ordered In0.75Ga0.25Se0.5S0.5 in P3m1, P-for-S substitution (P_{S}) (site 2 of 2), substituted fraction x = 1/8
functional: PBE0
remark: doubtful
total magnetic moment per cell: 0.500 μB
maximum atom-resolved spin moment: 0.148 μB

SnGeSSe3, Al substituting for Ge in a sheet, 25% Al
functional: HSE06
remark: doubtful
total magnetic moment per cell: 1 μB

ordered Si0.5Ge0.5 in P3m1, Sb-for-Si substitution (Sb_{Si}) (site 2 of 6), substituted fraction x = 1/18
functional: GGA-PBEsol
remark: doubtful
total magnetic moment per cell: 0.222 μB
maximum atom-resolved spin moment: 0.003 μB

Cd2Zn3S4Se in Cm, As substituting for S (site 4 of 4), 1 in 12
functional: PBE+D3(BJ)
remark: doubtful
total magnetic moment per cell: 0.298 μB
maximum atom-resolved spin moment: 0.045 μB

Al1 Ga1 N3 Sc1 in P3m1, Cd-for-Ga substitution (Cd_{Ga}) (site 2 of 2), substituted fraction x = 1/6
functional: B3LYP
remark: doubtful
total magnetic moment per cell: 0.000 μB
maximum atom-resolved spin moment: 0.000 μB

K1 Nb1 O3 in Amm2, neutral O vacancy defect (Vac_{O}) (6-fold site), 30 atoms/cell
functional: LDA
total magnetic moment per cell: 0.001 μB
maximum atom-resolved spin moment: 0.000 μB

Li3N in P6/mmm, C substituting for N, under +1% of biaxial strain in the (0001) plane, 1 in 8
functional: GGA-PBE
total magnetic moment per cell: 1 μB
maximum atom-resolved spin moment: 0.390 μB

Ba4Ta2O9 in P63/m, neutral Ba vacancy (site 2 of 3), 30-atom cell
functional: LDA
total magnetic moment per cell: 2 μB
maximum atom-resolved spin moment: 0.191 μB

ordered In0.625Ga0.375Se0.625S0.375 in P1, neutral Se on the In site (Se_{In}) (site 5 of 5), 32 atoms/cell
functional: PBE+D4
total magnetic moment per cell: 1 μB
maximum atom-resolved spin moment: 0.560 μB

Sb2Te3, Br substituting for Te (6-fold site) in a sheet, 8.33% Br
functional: GGA-PBE
remark: doubtful: the moment doesn't fit the electron count, so bands are partly filled on this k-mesh
total magnetic moment per cell: 0.541 μB
maximum atom-resolved spin moment: 0.022 μB

WO3 in Pm-3m, N substituting for O, 1 in 24
functional: GGA-PBEsol
total magnetic moment per cell: 1 μB
maximum atom-resolved spin moment: 0.463 μB

F8 Fe3 Mn1 in Cmmm, neutral F vacancy defect (Vac_{F}) (site 1 of 3), 24 atoms/cell
functional: GGA-PBEsol
remark: not the ground state; doubtful: the k-mesh, or the interpolation on it, may be too coarse
total magnetic moment per cell: 33.07 μB

Bi1 Sb3 Se3 Te3 in Cm, neutral Sb vacancy defect (Vac_{Sb}) (site 2 of 3), 30 atoms/cell
functional: LDA
remark: doubtful
total magnetic moment per cell: 0.003 μB
maximum atom-resolved spin moment: 0.001 μB

Ag1 Bi1 Cl1 P1, S-for-P substitution (S_{P}) in a sheet, 25% S-doped, at an in-plane biaxial strain of +1%
functional: LAK
remark: doubtful
total magnetic moment per cell: 1 μB
maximum atom-resolved spin moment: 0.222 μB

Sb2 Se3, Ge-for-Sb substitution (Ge_{Sb}) (6-fold site) in a sheet, 12.5% Ge doping
functional: GGA-PBEsol
remark: doubtful
total magnetic moment per cell: 0.333 μB
maximum atom-resolved spin moment: 0.059 μB

ScGa2AlO6 in R3, neutral Ga vacancy (site 2 of 2), 40-atom cell
functional: LDA
total magnetic moment per cell: 2.999 μB
maximum atom-resolved spin moment: 0.376 μB

NaFeO2 in C2/m, Ni substituting for Fe, 1 in 8
functional: r²SCAN
remark: doubtful: the moment doesn't fit the electron count, so bands are partly filled on this k-mesh
total magnetic moment per cell: 3.622 μB
maximum atom-resolved spin moment: 3.979 μB

HfTi2VO8 in Pm, Fe substituting for Ti (site 2 of 2), 1 in 4
functional: GGA-PBEsol
remark: doubtful: the moment doesn't fit the electron count, so bands are partly filled on this k-mesh
total magnetic moment per cell: 5.839 μB
maximum atom-resolved spin moment: 3.855 μB

rutile MnF2, neutral Li at an interstitial site (Li_{i}), 24 atoms/cell
functional: GGA-PBE
remark: doubtful
total magnetic moment per cell: 0.004 μB
maximum atom-resolved spin moment: 4.471 μB

zinc-blende GaAs in F-43m, neutral Ga vacancy defect (Vac_{Ga}), 32 atoms/cell
functional: GGA-PBEsol
remark: doubtful: the moment doesn't fit the electron count, so bands are partly filled on this k-mesh
total magnetic moment per cell: 1.649 μB
maximum atom-resolved spin moment: 0.085 μB

ordered Ge1.5SnSi0.5N4 in Pm, neutral Ge vacancy defect (Vac_{Ge}) (site 3 of 3), 28 atoms/cell
functional: GGA-PBE
total magnetic moment per cell: 4 μB
maximum atom-resolved spin moment: 0.847 μB

Si2 Sn1 in P3m1, neutral Si vacancy defect (Vac_{Si}) (next to 1 Si and 3 Sn), 24 atoms/cell
functional: HSE06
remark: doubtful
total magnetic moment per cell: 0.500 μB
maximum atom-resolved spin moment: 0.103 μB

ordered In0.5Ga0.5N in P-4m2, neutral N self-interstitial (N_{i}), 32 atoms/cell
functional: GGA-PBEsol
total magnetic moment per cell: 1.031 μB
maximum atom-resolved spin moment: 0.282 μB

Al2 In1 P3 in P3m1, neutral P self-interstitial (P_{i}), 24 atoms/cell
functional: GGA-PBE
remark: doubtful: the moment doesn't fit the electron count, so bands are partly filled on this k-mesh
total magnetic moment per cell: 0.783 μB
maximum atom-resolved spin moment: 0.136 μB